| Compound | Case | Functional | Remark | Harmonic wavenumber [cm-1] |
|---|---|---|---|---|
| α-cristobalite SiO₂(101) surface with 4.9 single silanol groups per nm² | band of the O-H stretch of weakly hydrogen-bonded OH bonded to Si (the 3rd highest in wavenumber of 3 such; one mode per cell) at the reacting site after the step Zr-O-H* + HfCl4 → Zr-O-HfCl3* + HCl (earlier: ZrCl4 binds at O-H and loses Cl as HCl, then H2O replaces the grafted group's Cl with OH, releasing HCl (three times)), 1.6 nm² cell | rev-vdW-DF2 | such values missed their lab check in r2SCAN+rVV10; the product may have lower forms | 3480 |